When a neutral Zr(Ti) center in ordered Zr0.5Ti0.5N [R-3m] (cell size N_atoms = 28) is calculated with PBE, the average DOS within approximately ±0.4 eV of the Fermi level is 0.397 states/eV per atom.

We ran PBE on δ-hafnium nitride and found that its cell length a is 4.535 Å, its calculated density is 13.71 g/cm^3, its mean nearest-neighbor separation is 2.267 Å and its average distance between N and its 6 nearest neighbours is 2.267 Å. Measurements on it find a = 4.52 Å (fcc) and a density of 14 g/cm³ (theoretical density).